{"formula": "BaHfN2", "sg": "P4/nmm", "case": "Ba interstitial (Ba_i), in the growth that favours it most", "xc": "r2SCAN with HSE06 band edges", "remark": "further charges may be stable", "defect formation energy at the valence band maximum (q = +2) [eV]": -0.10, "defect formation energy at the valence band maximum (q = +1) [eV]": 2.17, "defect formation energy at the valence band maximum (q = 0) [eV]": 4.45}
{"formula": "LiNbO3-type zinc metastannate", "sg": "R3c", "case": "Sn-on-Zn antisite defect (Sn_Zn), in the growth that favours it most", "xc": "r2SCAN with HSE06 band edges", "remark": "further charges may be stable", "defect formation energy at the valence band maximum (q = 0) [eV]": 0.79}
{"formula": "Y4Ti3GeO14", "sg": "R-3m", "case": "Al on Ge's site, in the growth that favours it most", "xc": "r2SCAN with HSE06 band edges", "defect formation energy at the valence band maximum (q = -1) [eV]": 2.55}
{"formula": "KPO3 (potassium metaphosphate)", "sg": "P21/c", "case": "K interstitial (K_i), in the growth that favours it most", "xc": "r2SCAN with HSE06 band edges", "remark": "further charges may be stable", "defect formation energy at the valence band maximum (q = +1) [eV]": -2.69}
{"formula": "Ba4La3F17", "sg": "P1", "case": "Ba-site Y (Y_Ba), site 1a at 0.43 0.84 0.7, in the growth that favours it most", "xc": "r2SCAN with HSE06 band edges", "defect formation energy at the valence band maximum (q = 0) [eV]": 1.26}
{"formula": "Li8TaNb7O24", "sg": "R3", "case": "Nb-site Ti (Ti_Nb), site 9b at 0.17 0.83 0.11, in the growth that favours it most", "xc": "r2SCAN with HSE06 band edges", "remark": "further charges may be stable", "defect formation energy at the valence band maximum (q = +3) [eV]": -1.97, "defect formation energy at the valence band maximum (q = +2) [eV]": -0.85, "defect formation energy at the valence band maximum (q = +1) [eV]": 0.54, "defect formation energy at the valence band maximum (q = 0) [eV]": 1.98, "defect formation energy at the valence band maximum (q = -1) [eV]": 3.08}
{"formula": "CaHfTi2O7", "sg": "P-1", "case": "Hf-site vacancy (V_Hf), site 2i at 0.25 1.0 0.48, in the growth that favours it most", "xc": "r2SCAN with HSE06 band edges", "defect formation energy at the valence band maximum (q = +4) [eV]": 0.09, "defect formation energy at the valence band maximum (q = +3) [eV]": 1.39, "defect formation energy at the valence band maximum (q = +1) [eV]": 3.52}
{"formula": "orthorhombic-I HfO2", "sg": "Pbca", "case": "Sc on Hf's site, in the growth that favours it most", "xc": "r2SCAN with HSE06 band edges", "defect formation energy at the valence band maximum (q = +1) [eV]": 0.74, "defect formation energy at the valence band maximum (q = 0) [eV]": 1.64, "defect formation energy at the valence band maximum (q = -1) [eV]": 2.63}